amorphous oxide of Ga and Zn in the atomic ratio 2:1, O atom (bonded to 3 Ga; 2.70 Å from the defect) at an O vacancy (charge +2; the missing O was bonded to 2 Ga and 1 Zn; nearest metals Ga at 1.9 Å, Ga at 2.1 Å, Zn at 2.5 Å, Ga at 3.4 Å and Ga at 3.5 Å) | r²SCAN (remark: not checked against measurements; a learned potential made the glass; without the cell's charged background, about 0.2 eV higher per unit of positive charge; with the core hole its sign may differ) | initial-state contribution to the O 1s binding energy shift from the average over O atoms in the defect-free film 0.34 eV | O 1s binding energy shift in the initial-state approximation, relative to the same atom without the defect 0.47 eV